{"compound": "solid Ga(C10H18NO2)2Cl (C10H18NO2 has SMILES CCOCCCN=C(C)C=C(C)[O-])", "system": "molecular crystal, space group P21/c, 4 formula units per primitive cell", "method": "rev-vdW-DF2", "closest intermolecular Ga···C contact [Å]": 3.80}
{"compound": "gas-phase reaction Ti(NMe2)3(OPh) → Ti(NMe2)3 + OPh", "method": "PBE0-D3(BJ)", "remark": "not checked against measurements", "bond dissociation enthalpy (BDE) at 298 K [kJ/mol]": 370.4, "reaction entropy ΔSr (298 K, 1 bar) [J/(mol K)]": 181}
{"compound": "dissociative electron attachment to gas-phase PtH yielding H⁻ and Pt", "method": "r²SCAN-D4//ωB97X-D3(BJ)", "remark": "not checked against measurements; a ground state's spin is unsure", "thermochemical threshold Eth(0 K) [eV]": 2.86}
{"compound": "Mo_n (n = 6) on an α-cristobalite SiO2(101) slab carrying 4.9 surface NH2 groups/nm²", "system": "putative global minimum, unreacted with the surface", "method": "rev-vdW-DF2", "remark": "the same calculation in r2SCAN+rVV10 missed its lab check; may include a change of the surface itself; rests on an intact structure that is metastable against reacting with the surface; the surface is metastable, as it has a lower form", "binding energy per atom relative to isolated adatoms (positive = bound) [eV]": 3.50, "energy required to detach a single atom from the cluster onto the bare surface as an isolated adatom [eV]": 4.83, "energy per atom relative to the bulk metal [eV]": 2.76, "Eb = (E_slab + n E_atom − E_cluster/slab)/n [eV]": 4.00, "energy cost of dividing into two surface-bound clusters with 4 and 2 atoms [eV]": 4.20, "energy cost of dividing into two surface-bound clusters with 3 and 3 atoms [eV]": 5.87}
{"compound": "gas-phase reaction [Y(nPr)3]2 → 2 Y(nPr)3", "method": "ωB97M-V//PBE0-D3(BJ)", "remark": "not checked against measurements", "dissociation enthalpy (T = 298 K) [kJ/mol]": 197.8, "ΔrG (298 K, 1 bar) [kJ/mol]": 147, "ΔrG (500 K, 1 bar) [kJ/mol]": 107, "ΔrG (700 K, 1 bar) [kJ/mol]": 67}
{"compound": "surface reaction AlH(CH3)2Cl* + RuCl3* ⟶ Ru(CH3)Cl3* + AlH(CH3)Cl* on the Al-terminated RuAl(100) slab", "method": "rev-vdW-DF2", "remark": "the barrier may be too low, as DFT didn't follow the whole path", "d(Al–C) at the transition state for the bond being cleaved [Å]": 3.03, "C-Ru bond length in the transition state (forming bond) [Å]": 2.13, "ν_imag of the transition state (magnitude, slab frozen) [cm^-1]": 90, "net Bader charge of the adsorbate at the transition state [e]": -2.49, "zero-point energy contribution to the forward activation barrier [eV]": 0.06}
{"compound": "(3-dimethylaminopropyl)dimethylindium adsorbed on bare Cu(111)", "system": "intact molecule, surface coverage 1.14 nm^-2", "method": "rev-vdW-DF2", "remark": "partly dissociated, with a bond stretched by over 18%; at best metastable, as a reacted form is lower in r2SCAN+rVV10", "minimum In-Cu distance between adsorbate In and surface Cu [Å]": 2.86}
{"compound": "tetragonal BaTiO3", "space_group": "P4mm, tetragonal", "system": "point defect Rh_Ti", "method": "r²SCAN with HSE06 band edges", "remark": "the perfect host is probably unstable at 0 K; a charge may not be stable", "zero-phonon line for electron capture in charge state 0 [eV]": 1.97, "Franck-Condon shift dFC for capture of an electron by a center of charge 0 [eV]": 0.73, "mean phonon energy ħω for electron capture at q = 0 [meV]": 74, "lower bound to the Huang-Rhys S factor for electron capture at a centre in charge state 0": 9.8, "classical electron capture barrier for charge state 0 [eV]": 0.52, "full width at half maximum of the emission band at 300 K for electron capture at charge 0 [eV]": 0.58}
{"compound": "gaseous ScCl(OMe)", "system": "name: chloro(methoxo)scandium", "method": "ωB97M-V//ωB97X-D3(BJ)", "remark": "not checked against measurements", "adiabatic ionization potential [eV]": 6.36}
{"compound": "thermal ALD of RhSi on Si-terminated MnP-type RhSi(011) (b < a < c) using CpRh(C2H4)2 followed by SiH4", "system": "doses: 10 Pa for 2 s then 100 Pa for 10 s, with 5 s purges", "method": "a mean-field microkinetic model on r²SCAN+rVV10//rev-vdW-DF2 (worse than guessing on published processes)", "remark": "this model missed its lab check; the model has no sink for the precursor's carbon, so any that stays limits growth; self-limited growth, with solid C favoured", "net growth per cycle (GPC) of Rh at 400 °C [atoms/nm²]": 1.5, "net growth per cycle (GPC) of Si at 400 °C [atoms/nm²]": 1.9}
{"compound": "hydroxylated (0001) surface of wurtzite ZnO with 5.6 bridging OH groups per nm²", "system": "O atom (in C2F3O2; bonded to C, and to Zn of the surface; one of 2 alike) of the adsorbed product of the step OH* + CF3COOH → O2CCF3* + H2O, adsorbate coverage of 0.92 per nm²", "method": "HSE06 ΔSCF on r²SCAN+rVV10 geometries", "remark": "its lab check passed, but had no case like this; the slab has an unscreened polarization field; the slab's own field lowers the top's lines by roughly 0.2 eV against the substrate's; the product may have lower forms", "O 1s XPS binding energy referred to the vacuum level of the surface before adsorption and calibrated to a single measured peak [eV]": 535.71, "oxygen 1s core-electron binding energy shift (ΔCEBE) from the same level in the substrate [eV]": 2.60}
{"compound": "hydrogen-occupied oxygen vacancy (one H) in a-In-Ga-Zn-O, metal atomic ratio In:Ga:Zn = 1:3:2", "system": "q = 0, H–Ga = 1.62 and 1.84 Å, nearest O at 2.83 Å from H", "method": "r2SCAN", "remark": "a learned potential made the glass", "QTAIM charge of H [e]": -0.40}